Calculated properties

Within r²SCAN, ordered MgTe₀.₇₅Se₀.₂₅ (space group Pm3̄m) is found to have an E_f of -1.1 eV atom⁻¹.